DFT results

Calculations on individual Hf atom on a free-standing graphene membrane with one C vacancy, its 3 undercoordinated neighbours replaced by N (in its adsorbed configuration) with r2SCAN+rVV10 yield a Bader charge of Hf of 1.58 e and a shortest Hf-N distance of 2.01 Å.
With r²SCAN, we obtain for an O atom (bonded to 2 Ga and 1 Zn; 2.38 Å from the defect) at an O vacancy holding two H (charge +2; as one H on metal and a hydroxyl; the missing O was bonded to 1 In and 2 Ga; nearest metals Ga at 2.0 Å, In at 2.0 Å, Ga at 2.5 Å, Zn at 3.5 Å and Ga at 3.5 Å) in amorphous In-Ga-Zn oxide (In:Ga:Zn = 2:3:1) (remark: such values missed their lab check; a learned potential made the glass) a quadrupole coupling C_Q of ¹⁷O of 5.37 MHz and a field-gradient asymmetry η of 0.55.
Calculations on Ru_5/ZnO(10-10) (wurtzite, bare surface) (most stable horizontal arrangement) with r2SCAN+rVV10 (remark: the flat form isn't level) yield a shortest Ru-Ru distance within the cluster of 2.23 Å, a shortest distance to a surface O atom of 1.89 Å, a net Bader charge on the cluster of 0.55 e, a net Hirshfeld spin moment on the cluster of 0.0 μB and an adhesion energy against the free cluster frozen in this shape (positive if bound) of 7.10 eV.
Calculations on an O atom (bonded to 1 In and 2 Ga at 1.85 to 2.23 Å) in amorphous InGaZnO$_{4}$ with a low mass density of 4.75 g cm⁻³ (sample 7, generated by quenching, no defect introduced) with r²SCAN (remark: such values missed their lab check; a learned potential made the glass) yield a quadrupole coupling C_Q of ¹⁷O of 4.97 MHz and a field-gradient asymmetry η of 0.57.
With a collision-limit estimate on ωB97M(2)//PBE0-D3(BJ), we obtain for the gas-phase reaction [La(OMe)3]2 → 2 La(OMe)3 (remark: not checked against measurements) a log10 of an upper bound on the high-pressure rate constant in s⁻¹ (200 °C) of -4.5, a log10 of an upper bound on the high-pressure rate constant in s⁻¹ (300 °C) of -0.3 and a log10 of an upper bound on the high-pressure rate constant in s⁻¹ (400 °C) of 2.6.
With B3LYP-D4/C-PCM, we obtain for the second transition state in the aqueous cleavage of the Si-O bond of Si(CH3)3-OSi(OH)3 (a cluster model of a silylated oxide or low-k film) by F⁻ with NH4⁺ (3 further explicit waters, etchant at 1 mol/L, its parts already together, associative path; at this point: Si-O breaks) a Si-O distance (bond to the leaving group) of 2.332 Å and a magnitude of the imaginary frequency of 92 cm-1.
Calculations on anatase TiO2 with 1 Si for Ti in 8 formula units ((101) film at 0% biaxial strain, space group P-42m) with r2SCAN+rVV10 (remark: not checked against measurements) yield an effective coordination number of Si of 6, a largest displacement of Si from its ideal site of 0.00 Å and a largest displacement of O from its ideal site of 0.19 Å.
Calculations on a surface W atom (bonded to 10 W, and to O of the adsorbate; 0.1 Å above the adsorbate-free surface's top heavy atom; one of 6 alike) beside intact adsorbed RuO4 on clean W(110) surface (adsorption density 0.88 nm⁻²) with PBEsol ΔSCF on r2SCAN+rVV10 geometries (remark: its lab check passed, but had no case like this; partly dissociated, with a bond stretched by over 18%; at best metastable, as a reacted form is lower) yield a core-level W 4f7/2 binding energy (from the Fermi level, calibrated to one measured line) of 31.40 eV and a core-level W 4f7/2 binding-energy shift (relative to the substrate's own line) of 0.01 eV.
With ωB97M-V/SMD//B3LYP-D4 with no outer waters, we obtain for the neutral complex [PbCl(OH)(H$_{2}$O)$_{2}$] in water (seesaw geometry, singlet state) an intrinsic atomic orbital charge on Pb of 1.14 e, an intrinsic atomic orbital charge on the Cl ligand of -0.67 e, a mean intrinsic atomic orbital charge per water ligand of 0.10 e, an intrinsic atomic orbital charge on the hydroxide ligand of -0.67 e and an intrinsic atomic orbital charge on the most positive H of 0.422 e.
With RPBE//rev-vdW-DF2, we obtain for the reaction MoH(Cp)* → Mo(Cp)* + H* on Mo(110) (remark: this method puts whole depositions too far uphill) a reaction energy (each species adsorbed separately) of 0.06 eV.
With ωB97M(2)//PBE0-D3(BJ), we obtain for the gas-phase reaction SnCl3(NEtMe) → SnHCl3 + MeN=CHMe (remark: not checked against measurements) an activation enthalpy at 298 K (one step) of 224.5 kJ/mol.
Calculations on a complex of C substituting for Al and C substituting for Al (C$_\text{Al}$–C$_\text{Al}$) in α-aluminum(III) oxide (space group R-3c) (lowest formation energy configuration for each q) with HSEsol (remark: the supercell may bias an open shell's anisotropy; not checked against measurements) yield a slope of the formation energy with tensile biaxial strain in the (001) plane (charge +4, Fermi level at the valence band top) of 357 meV/%, a slope of the formation energy with tensile strain under uniaxial stress along [100] (charge +4, Fermi level at the valence band top, minimum over orientations) of 104 meV/% and a slope of the formation energy with tensile strain under uniaxial stress along [100] (charge +4, Fermi level at the valence band top, maximum over orientations) of 144 meV/%.